Simulation summary

hexagonal LaB3F12 (P63/m, #176) / r²SCAN / modulus of the boron nuclear quadrupole coupling e²Qq/h: 0.963 MHz / highest B NQR frequency: 0.481 MHz
Ba2IrO4 (P21/c) / r²SCAN / number of electrons in occupied 5p states per Ba atom: 5.9 / occupied Ba 5p band center relative to the valence band maximum: -11.82 eV / number of electrons in occupied 5d states per Ir atom: 6.6 / occupied Ir 5d band center relative to the valence band maximum: -3.65 eV / number of electrons in occupied 2p states per O atom: 5.1 / occupied O 2p band center relative to the valence band maximum: -3.07 eV
monoclinic Al3ZnCa2 (Cm, #8) / r²SCAN / bare Drude plasma energy: 3.72 eV / lowest principal unscreened plasma frequency: 3.31 eV / ħω of the lowest plasmon: 12.64 eV / solar absorptance of an opaque sample: 42 % / luminous transmittance T_lum for a 10 nm thin film: 17 % / hyperbolic bandwidth: 0.00 eV
hexagonal InCuSc (P-6m2, #187) / r²SCAN / average Bader volume per Sc atom: 12.3 Å3 / average Bader volume per Cu atom: 19.4 Å3 / average Bader volume per In atom: 25.2 Å3
monoclinic Tl3Rb2I5 (C2/m, #12) / r²SCAN+rVV10 / cell volume per atom: 44.9 Å3/atom
monoclinic IrPdO4 (P2/m, #10) / r²SCAN / E_form: -0.72 eV atom⁻¹
orthorhombic Pt2La2Ge (Immm, #71) / r²SCAN / cell volume per atom: 22.7 Å3/atom
rhombohedral Ni8Mg3Y (R3m, #160) / r²SCAN / ρλ product along the least favorable axis: 12.4 ×10⁻¹⁶ Ω m²
orthorhombic PtIrMoTa (Pmmm, #47) / r²SCAN (remark: metallic, and in good metals electrons carry most of the heat) / electronic thermal conductivity from the Wiedemann–Franz law at 300 K: 82 W/mK / K/G: 1.83 / longitudinal elastic wave velocity (v_l): 5.38 km s⁻¹ / shear sound velocity: 3.03 km s⁻¹ / mean sound velocity v_m: 3.37 km s⁻¹ / Debye temperature θ_D: 403 K / κ_L,min: 1.0 W/mK
monoclinic In2KF8 (C2/m, #12) / r²SCAN / conduction-band effective mass: 2.70 m_e
tetragonal PtPd3Ca2Ge4 (P-4m2, #115) / r²SCAN / density of states at the Fermi level: 0.44 per eV per atom
Y2Ni2Rh5Zn (P4/mbm) / r²SCAN / Zn-site V_zz: -3.99 ×10²¹ V/m² / electric field gradient asymmetry η at the zinc nucleus: 0.00 / modulus of the zinc nuclear quadrupole coupling e²Qq/h: 11.8 MHz / highest Zn NQR frequency: 3.53 MHz